compound	symmetry	system	method	remark	result
TiSi2	Fddd	randomly placed Ti atoms on Si sites, 6.2 per 100 lattice sites, or 9% of the Si sites	LDA on PBEsol geometries	-	g(E$_F$), electronic density of states per atom at the Fermi level 0.53 states/(eV atom)
wurtzite gallium nitride	-	($\mathrm{H_{i}}$ + $\mathrm{Si_{Ga}}$) complex, charge 0, atom: N with 1 Si at 1.93 Å and 3 Ga at 2.00 Å, 1.9 Å from the defect	r2SCAN ΔSCF	such values missed their lab check	N 1s XPS chemical shift relative to the defect-free host 0.19 eV; initial-state N 1s binding-energy shift with respect to the pristine crystal 0.24 eV; final-state contribution to the N 1s core-level shift relative to the perfect crystal -0.05 eV
an isolated pair of neutral Ge and Bi atoms	-	lowest electronic state found, head-on collision, by centre-of-mass energy	scalar-relativistic CCSD(T)	not checked against measurements	apsis of the collision at 300 eV 0.941 Å
rutile germania	-	$\mathrm{As_{Ge}}$, in its lowest form at each charge	DD-r2SCAN	not checked against measurements	relaxation volume in charge state +1 with the Fermi level at the valence band maximum -0.9 Å^3; relaxation volume for q = +1, E$_F$ at the CBM 7.5 Å^3; linear strain dependence of the formation energy under in-plane biaxial tension on (001), defect charge +1, Fermi level pinned at the valence band edge 9 meV/%; strain coefficient of the formation energy for uniaxial stress along [100], tension positive, charge state q = +1, E$_F$ = VBM 2 meV/%
Al3Sc	Pm-3m	P trapped at a vacancy of Sc, P next to 8 Al and 1 Sc, including the vacancy's formation, P taken from PH3 with release of H2, removed Sc referred to the pure element	PBEsol on rescaled r2SCAN geometries	not checked against measurements	solution energy without ZPE correction 2.71 eV; impurity solution energy after r2SCAN zero-point correction 2.52 eV
gas-phase dissociation GaF3(PMe3) → GaF2(PMe3) + F	-	-	ωB97M-V//ωB97X-D3(BJ)	not checked against measurements	dissociation energy at 0 K 5.60 eV
amorphous indium gallium zinc oxide with an atomic ratio of In:Ga:Zn = 2:1:3	-	O atom (neighbours Zn at 1.96 Å (which has 4 O), In at 2.06 Å (5 O), In at 2.20 Å (6 O), In at 2.23 Å (4 O); 2.74 Å from the defect) at an O vacancy (charge +1; the missing O was bonded to 2 In and 2 Zn; nearest metals Zn at 2.0 Å, In at 2.0 Å, In at 2.4 Å, Zn at 2.8 Å and In at 3.4 Å)	HSE06 on r2SCAN geometries	a learned potential made the glass; it may ionize in a larger cell; this form is never the stable one in HSE06	atomic s spin population ρ$_s$ in the PAW sphere 0.007 electrons; p-electron spin moment of the atom within its PAW sphere 0.052 electrons
rutile TiO2	P42/mnm	interstitial H, charge 0, spin 1/2, about C1 symmetry, nucleus: O with 3 Ti at 1.88 to 2.02 Å, 2.02 Å from the atom with the most spin	HSE06	the sign means little, as η is near 1	¹⁷O quadrupole coupling constant 1.32 MHz; nuclear quadrupole coupling asymmetry η 0.94
β-gallium(III) oxide	-	($\mathrm{Li_{Ga}}$ + $\mathrm{Li_{Ga}}$) complex, in its lowest form at each charge	DD-r2SCAN	the pair may not be bound; the supercell may bias an open shell's anisotropy; not checked against measurements	lowest of the three principal elastic dipole components, charge -3, Fermi level pinned to the VBM (positive = lattice dilation) 3.9 eV; intermediate principal component of the defect elastic dipole in charge state -3, Fermi energy at the valence-band maximum, positive for a defect that expands the host 6.7 eV; elastic dipole tensor, max. principal value (q = -3, E$_F$ at VBM, > 0 for expansion) 8.2 eV
initially bare bixbyite Y2O3(111), after adsorbing 4.6 HCl per nm²	-	1.94 nm² cell	r2SCAN+rVV10	a rebuilt layer, which a real surface needn't reach	Q$_{Bader}$ (mean) of added Cl bound to 3 Y -0.79 e; average Cl-Y distance for added Cl with 3 bonded Y neighbors 2.859 Å
Bi adatom defect in free-standing monolayer GaS	-	-	r2SCAN+rVV10	not checked against measurements	binding energy of the free neutral atom to the sheet (positive if bound) 0.21 eV
the gas-phase dissociative ionization e⁻ + GeF4(NMe3) → GeF3(NMe3)⁺ + F + 2 e⁻	-	-	r2SCAN-D4//ωB97X-D3(BJ)	not checked against measurements	thermodynamic threshold energy at 0 K 11.62 eV
Eu-doped tetragonal (P42/nmc) Hf$_{0.5}$Zr$_{0.5}$O$_2$ with Eu on 18.8% of cation sites and compensating vacancies on 4.69% of O sites	-	stress-free, one quasi-random Hf13Zr13Eu6O61 cell	r2SCAN+rVV10	the tetragonal cell is distorted, and is tetragonal only on average; nearer to cubic than to tetragonal	CN_eff(Eu) 7.4; mean bond length around Eu 2.366 Å; CN_eff(Hf) 6.7; mean bond length around Hf 2.136 Å; CN_eff(Zr) 6.7; mean bond length around Zr 2.157 Å
bare Ru(0001)	-	reaction iPrOH → OiPr* + H* (by O-H scission; iPrOH = isopropanol), 1.01 nm² cell, gas at 10 Pa	transition-state theory on rev-vdW-DF2//r2SCAN+rVV10	this method missed its lab check on sticking probabilities; assumes that the H is carried off; with estimated vibrations	log10 of the net rate per site in s⁻¹ at 150 °C, for this reaction in the absence of competing ones 4.3; log10 of the net rate per site in s⁻¹ at 250 °C, for this reaction in the absence of competing ones 3.8; log10 of the net rate per site in s⁻¹ at 350 °C, for this reaction in the absence of competing ones 3.3; log10 of the net rate per site in s⁻¹ at 450 °C, for this reaction in the absence of competing ones 2.9
the gas-phase dissociative ionization e⁻ + Si(vinyl)3 → Si(vinyl)2 + C2H3⁺ + 2 e⁻	-	-	PBE0-D3(BJ)//ωB97X-D3(BJ)	not checked against measurements	thermodynamic threshold energy at 0 K 11.83 eV
amorphous form of InGaZnO$_4$	-	In atom (with a share of the trapped electrons; neighbours O at 2.17, 2.19, 2.26, 2.37 and 2.55 Å; nearest metal Ga at 2.79 Å; 3.07 Å from the defect) at interstitial H (charge -1; as a hydroxyl; nearest metals Ga at 2.6 Å, Zn at 2.6 Å, Zn at 2.8 Å, In at 2.9 Å and In at 3.1 Å)	HSE06 on r2SCAN geometries	such values missed their lab check, which had only other elements; a learned potential made the glass; metals trap two of the electrons, and in HSE06 such forms are almost never as stable as charge +1	¹¹⁵In NQCC (C_Q) -240 MHz; asymmetry parameter of the nuclear quadrupole interaction 0.87
a-SiO$_2$ slab with 4.1 surface OH per nm²	-	H2O adsorbed on a full inhibitor layer of benzotriazole (bound by benzotriazole + OH* → C6H4N3* + H2O; 2.1 per nm²), 1.45 nm² cell	transition-state theory on r2SCAN+rVV10	this method missed its lab check on layers' densities and losses; one patch of a glass that a learned potential made; the slab has a lower form	Arrhenius activation energy of molecular desorption at 250 °C 0.62 eV; lg(A/s⁻¹) for desorption of the undissociated molecule, T = 250 °C 16.6; log10 k$_{des}$ (k$_{des}$ in s⁻¹) for desorption of the intact molecule at 150 °C 9.2; log10 k$_{des}$ (k$_{des}$ in s⁻¹) for desorption of the intact molecule at 250 °C 10.6; log10 k$_{des}$ (k$_{des}$ in s⁻¹) for desorption of the intact molecule at 350 °C 11.6; log10 k$_{des}$ (k$_{des}$ in s⁻¹) for desorption of the intact molecule at 450 °C 12.3
CrB-type scandium monosilicide	-	-	r2SCAN with spin–orbit coupling	not checked against measurements	product of bulk resistivity and electron mean free path for current along a, with constant mean free path 41.4 ×10⁻¹⁶ Ω m²; ρ₀λ product along b (constant mean free path approximation) 29.7 ×10⁻¹⁶ Ω m²; (ρ₀λ)_c, constant mean free path 6.97 ×10⁻¹⁶ Ω m²; ρλ averaged over directions at constant λ 14.9 ×10⁻¹⁶ Ω m²
SiI$_3$_ads → SiI$_2$_ads + I_ads step on the Ru/Si-terminated surface of CsCl-type RuSi(110)	-	-	harmonic transition-state theory on rev-vdW-DF2	this method missed its lab check on barriers	log₁₀ of the forward rate constant k$_f$ (s⁻¹) at 200 °C 11.3; log₁₀ of the forward rate constant k$_f$ (s⁻¹) at 300 °C 11.6; log₁₀ of the forward rate constant k$_f$ (s⁻¹) at 400 °C 11.8; log10(k$_{rev}$/s⁻¹) at 300 °C, per site at unit coverages 11.2
the first transition state in the aqueous cleavage of the Zn-O bond of Zn(OH)(H2O)2-OZn(OH)(H2O)2 (a cluster model of an oxide of In, Ga, Zn or Sn, such as IGZO or ITO) by HBr	-	3 further explicit waters, etchant at 1 mol/L, its parts already together, a path on which the metal first binds the new group; at this point: Zn-Br forms and Zn-O breaks	ωB97M-V/SMD//B3LYP-D4	-	WBI(Zn–O_leaving) 0.18; IAO charge on the central Zn atom 1.53 e; partial charge on the leaving oxygen from intrinsic atomic orbital analysis -1.09 e; Wiberg bond index of the forming Zn–Br bond 0.07
SiHN(C(CH$_3$)(NCH(CH$_3$)$_2$))(CH(CH$_3$)$_2$)(ad) on the (110) face of CoSi$_2$ ending in a mixed Co–Si layer	-	-	optB88-vdW//rev-vdW-DF2	the same calculation in rev-vdW-DF2 missed its lab check	ΔE$_{form}$ (ref. CH$_4$(g), NH$_3$(g), SiH$_4$(g), H$_2$(g)) 4.69 eV
the aqueous cleavage of the Si-N bond of Si(NH2)3-NHBH2 (a cluster model of SiBN) by HF2⁻	-	3 further explicit waters, etchant at 1 mol/L, associative path	ωB97M-V/SMD//B3LYP-D4	this method missed its lab check; probably overstates the barrier, as another protonated group would leave first; a lower path may exist; ωB97M-V's Si-N barriers are far below those from measured etch rates	gas-phase ΔE$_{el}$ part of the activation Gibbs energy at 25 °C 11.8 kJ mol⁻¹; continuum solvation term of the activation Gibbs energy ΔG‡ at 25 °C 90.5 kJ mol⁻¹; zero-point energy contribution to the Gibbs free energy of activation at 25 °C -13.0 kJ mol⁻¹; thermal enthalpy part of the Gibbs energy barrier at 25 °C 1.4 kJ mol⁻¹; entropy term (-TΔS) of the free energy barrier at 25 °C -1.8 kJ mol⁻¹
GaAl7N8	Cm	La on Al's site, an ordered alloy, on the 2a site with 4 N neighbours at a mean 1.90 Å	r2SCAN	-	unpaired electron count at charge +1 1; unpaired electron count at charge 0 0.0
the gas-phase reaction [Hf(NHMe)4]2 → 2 Hf(NHMe)4	-	-	ωB97M(2)//PBE0-D3(BJ)	not checked against measurements	reaction enthalpy for dissociation at 298 K 185.9 kJ mol⁻¹
TiAl$_3$ (titanium trialuminide)	I4/mmm	glide on (112) with slip vector 1/2[11$\bar{1}$], between atomic planes 2.29 Å apart	r2SCAN	not checked against measurements	unstable stacking fault energy γ$_{usf}$ with relaxation only normal to the slip plane 1594 mJ/m²; position of the unstable stacking fault as a fraction of the slip vector (normal relaxation only) 0.67; ideal shear strength (atoms relaxed only normal to the slip plane) 15.80 GPa
TiSi2-type titanium digermanide	-	with a the shortest axis and c the longest	PBEsol	not checked against measurements	(ħω_p,a)² 25.2 eV²; (ħω_p,b)² 24.1 eV²; cc component of the squared intraband plasma frequency, (ħω_p,cc)² 22.6 eV²
Al_i in amorphous Zn$_2$SiO$_4$	-	Fermi level at mid-gap	PBEsol on r2SCAN geometries	not checked against measurements; a learned potential made the glass	q of the most stable charge state 3 e
2H-molybdenum ditelluride	-	$\mathrm{Hf_{Mo}}$	G0W0@r2SCAN + r2SCAN+rVV10 relaxation energies	spin-orbit coupling matters here, and is left out; less sure for a partly filled d or f shell; not converged with the cell's size; not checked against measurements	(-1/-2) CTL above the VBM 0.62 eV
gas-phase dissociative ionization e⁻ + SiH3(hfac) → SiH2(hfac) + H⁺ + 2 e⁻	-	hfac: hexafluoroacetylacetonato	B2GP-PLYP-D3(BJ)//ωB97X-D3(BJ)	not checked against measurements	thermodynamic threshold energy at 0 K 15.28 eV
otherwise H-covered 4H-SiC(000-1) with bilayer steps	-	band of the bend of CH bonded to three Si (2 modes per cell) at the reacting site after the step SiH4(g) → SiH3* + H* (at an atom of a step's edge and the lower terrace's nearest (bare Si and bare C); with very narrow terraces), 2.6 nm² cell	r2SCAN+rVV10	not checked against measurements; the product may have lower forms	integrated IR absorption intensity per cell, polarised along the surface normal 2.9 km/mol
bare Cu(111)	-	reaction Hf(NMe2)4 → C8H23HfN4* + H* (by C-H scission; Hf(NMe2)4 = tetrakis(dimethylamido)hafnium) at a full inhibitor layer of butyl(dimethylamino)dimethylsilane (bound by SiMe2(nBu)(NMe2) → SiC8H20N* + ½ H2; 1.3 per nm²), less one molecule per cell,, 1.48 nm² cell, gas at 10 Pa	transition-state theory on optB88-vdW//r2SCAN+rVV10	not checked against measurements; no path to this product was searched; with estimated vibrations	common logarithm of the rate coefficient for the reverse process (per second) at 250 °C 10.4
lithium- and niobium-codoped wurtzite GaN, with 8.33% and 8.33% of cation sites occupied, respectively	-	stress-free, one quasi-random Ga40Li4Nb4N48 cell, single domain	r2SCAN	not checked against measurements	piezoelectric tensor component e$_{33}$ 0.74 C/m²; piezoelectric tensor component e$_{31}$ -0.41 C/m²; piezoelectric tensor component e$_{15}$ -0.20 C/m²; piezoelectric stress constant e$_{31}$,f of a clamped thin film -0.64 C/m²